amorphous In-Ga-Zn-O (In:Ga:Zn = 2:3:1), O atom (bonded to 2 Ga and 2 Zn; 2.93 Å from the defect) at interstitial H (charge +1; as a hydroxyl; nearest metals Ga at 2.4 Å, Ga at 2.7 Å, In at 2.7 Å, Zn at 2.8 Å and Ga at 2.9 Å)
functional: HSE06 on r2SCAN geometries
remark: such values missed their lab check; a learned potential made the glass
¹⁷O quadrupole coupling constant (C_Q): -1.94 MHz

gas-phase dissociation MoO2(Me-amd) → MoO(Me-amd) + O, Me-amd: N,N'-dimethylacetamidinato
functional: PBE0-D3(BJ)//ωB97X-D3(BJ)
remark: not checked against measurements
D_0: 6.70 eV

a-InGaZnO4 obtained at a quenching rate of 270 K ps⁻¹, Ga atom (with a share of the trapped electrons; neighbours O at 1.84, 1.91 and 1.95 Å; nearest metal Ga at 2.46 Å; 3.04 Å from the defect) at interstitial H (charge -1; as a hydroxyl; nearest metals Zn at 2.6 Å, In at 2.6 Å, In at 2.7 Å, Ga at 3.0 Å and In at 3.4 Å)
functional: DFT-r2SCAN
remark: a learned potential made the glass; metals trap two of the electrons, and in HSE06 such forms are almost never as stable as charge +1
n_s(defect) − n_s(no defect) within the same atom's sphere: 0.11

gas-phase dissociative electron attachment e⁻ + Hacac → CH3C(OH)CHCO + CH3⁻, parent molecule: acetylacetone (enol)
functional: ωB97M-V//ωB97X-D3(BJ)
remark: not checked against measurements
thermochemical reaction threshold ΔE(0 K): 3.75 eV